Simulation summary

We ran optB86b-vdW on W₂Si₃C₅ [R3m] and found that its mean density of states in a window of roughly ±0.4 eV centred on E_F is 0.281 states/eV per atom.

When substitutional Sb on the Si site (SbSi) in ordered TaSi₀.₅Ge₀.₅ [Imm2] (substitution level 1/8) is calculated with r2SCAN meta-GGA, the mean density of states in a window of roughly ±0.4 eV centred on E_F is 0.392 states/eV per atom.

We ran DFT (PBEsol) on GeSi₄C₄Sn [P3m1] and found that its mean density of states in a window of roughly ±0.4 eV centred on E_F is 0.142 states/eV per atom.

When Mo substituting for Ti in Hf2TiC3 [P2/m] (1 in 4) is calculated with DFT (PBEsol), the mean density of states in a window of roughly ±0.4 eV centred on E_F is 0.232 states/eV per atom.

When WMoC2 [Pmm2] is calculated with DFT-LDA, the mean density of states in a window of roughly ±0.4 eV centred on E_F is 0.192 states/eV per atom.

We ran rev-vdW-DF2 on Ga substituting for Si (site 4 of 4) in TaSi4C5 [P3m1] (1 in 28) and found that its mean density of states in a window of roughly ±0.4 eV centred on E_F is 0.198 states/eV per atom.

We ran DFT (PBE) on a neutral As vacancy (VAs) (site 1 of 2) in Al₅GaN₄As₂ [P3m1] (36 atoms/cell) (remark: doubtful: the average over energy may be far from the value at the Fermi level itself, and can even change the other way) and found that its mean density of states in a window of roughly ±0.4 eV centred on E_F is 0.117 states/eV per atom.

When Pt at a substitutional site (PtNi) in hexagonal close-packed Ni (doped with 4.17% platinum) is calculated with vdW-DF-C09, the mean density of states in a window of roughly ±0.4 eV centred on E_F is 1.663 states/eV per atom, the spin polarization near the Fermi level is -64.83 %, the net spin magnetic moment per cell is 14.49 μ_B and the highest spin moment of any atom is 0.642 μ_B.

We ran r2SCAN meta-GGA on MnFeAuAl [F-43m] and found that its mean density of states in a window of roughly ±0.4 eV centred on E_F is 0.496 states/eV per atom, its spin polarization near the Fermi level is 7.73 % and its highest spin moment of any atom is 3.469 μ_B.

When the CoSe(11-20) surface [P6₃/mmc] (5.3 Å thin film) is calculated with r2SCAN meta-GGA, the mean density of states in a window of roughly ±0.4 eV centred on E_F is 0.746 states/eV per atom.

When a neutral Ti vacancy (VTi) in TiHf₂CN₂ [P-3m1] (24 atoms/cell) is calculated with rSCAN, the mean density of states in a window of roughly ±0.4 eV centred on E_F is 0.191 states/eV per atom.

We ran DFT (PBE) on substitutional Ru on the Co site (RuCo) in NiCoSi₄ [P4/mmm] (substitution level 1/4) and found that its mean density of states in a window of roughly ±0.4 eV centred on E_F is 0.238 states/eV per atom.

When neutral Cu at an interstitial site (Cuᵢ) in Sc₂CO [P-6m2] (32 atoms/cell) is calculated with DFT (PBE), the mean density of states in a window of roughly ±0.4 eV centred on E_F is 0.108 states/eV per atom.

When substitutional Sb on the Si site (SbSi) in Y₃Si₂I [P-3m1] (substitution level 1/8) is calculated with DFT (PBE), the mean density of states in a window of roughly ±0.4 eV centred on E_F is 0.270 states/eV per atom.

When P substituting for N in TiZrN2 [R-3m] (1 in 14) is calculated with DFT (PBE), the mean density of states in a window of roughly ±0.4 eV centred on E_F is 0.426 states/eV per atom.

We ran GFN1-xTB (tight binding) on TaMo₃S₆Se₂ [P3m1] (remark: doubtful: it relaxed to a cell whose proportions differ from the given one's by over 8%) and found that its mean density of states in a window of roughly ±0.4 eV centred on E_F is 0.231 states/eV per atom.

We ran revPBE on a neutral Zr vacancy (VZr) in ordered Hf₀.₅Zr₀.₅Mo₂ [F-43m] (24 atoms/cell) and found that its mean density of states in a window of roughly ±0.4 eV centred on E_F is 0.788 states/eV per atom.

When substitutional Cl on the C site (ClC) (next to 4 Ti and 2 W) in Ti₅WC₆ [P-1] (substitution level 1/18) is calculated with DFT (PBE), the mean density of states in a window of roughly ±0.4 eV centred on E_F is 0.266 states/eV per atom.

We ran DFT-LDA on SrTiTe3 [P63/mmc] and found that its mean density of states in a window of roughly ±0.4 eV centred on E_F is 0.536 states/eV per atom.

When a neutral In vacancy (next to 1 P and 3 Sb) in In2AlPSb2 [P3m1] (24-atom cell) is calculated with DFT (PBE), the mean density of states in a window of roughly ±0.4 eV centred on E_F is 0.303 states/eV per atom.

We ran DFT (PBE) on a neutral Ir vacancy (VIr) (site 2 of 3) in Al₆CoIr₅ [Cmmm] (36 atoms/cell) and found that its mean density of states in a window of roughly ±0.4 eV centred on E_F is 0.286 states/eV per atom, its spin polarization near the Fermi level is 8.02 %, its net spin magnetic moment per cell is 0.767 μ_B and its highest spin moment of any atom is 0.375 μ_B.

We ran DFT (PBE) on Al₁₂W [Im-3] and found that its mean density of states in a window of roughly ±0.4 eV centred on E_F is 0.324 states/eV per atom.

When Ti₂Zr [P-6m2] is calculated with DFT (PBEsol), the mean density of states in a window of roughly ±0.4 eV centred on E_F is 1.194 states/eV per atom.

When the neutral vacancy (VMg) in face-centered cubic Mg (27 atoms/cell) is calculated with r2SCAN+D3(BJ), the mean density of states in a window of roughly ±0.4 eV centred on E_F is 0.464 states/eV per atom.